Calculated properties

Crystal	Case	Method	Result
[Ru(C<sub>6</sub>H<sub>5</sub>N<sub>3</sub>)(OH)(H<sub>2</sub>O)<sub>4</sub>]²⁺(aq)	octahedral, doublet, ligand bound by 1 ring N, protonated at ring N; ligand, in any protonation state: benzotriazole	B3LYP-D4/C-PCM with no outer waters	d(Ru–N_ring) 2.027 Å; r(Ru-OH) 1.914 Å; shortest Ru–O(water) distance 2.063 Å; longest Ru–O(aqua) distance 2.141 Å
[Ru(CH<sub>2</sub>N<sub>4</sub>)(OH)(H<sub>2</sub>O)<sub>4</sub>]²⁺(aq)	octahedral, doublet, ligand bound by 1 ring N, protonated at ring N; ligand, in any protonation state: tetrazolate	B3LYP-D4/C-PCM with no outer waters	d(Ru–N_ring) 2.015 Å; r(Ru-OH) 1.909 Å; shortest Ru–O(water) distance 2.061 Å; longest Ru–O(aqua) distance 2.130 Å
aqueous [Ru(C2H3N3)(H2O)5]²⁺	octahedral, singlet, ligand bound by 1 ring N, protonated at ring N; ligand, in any protonation state: 1,2,4-triazole	B3LYP-D4/C-PCM with no outer waters	d(Ru–N_ring) 2.018 Å; shortest Ru–O(water) distance 2.134 Å; longest Ru–O(aqua) distance 2.180 Å
[Ru(C<sub>3</sub>H<sub>4</sub>N<sub>2</sub>)(H<sub>2</sub>O)<sub>5</sub>]²⁺(aq)	octahedral, singlet, ligand bound by 1 ring N, protonated at ring N; ligand, in any protonation state: pyrazole	B3LYP-D4/C-PCM with no outer waters	d(Ru–N_ring) 2.029 Å; shortest Ru–O(water) distance 2.134 Å; longest Ru–O(aqua) distance 2.175 Å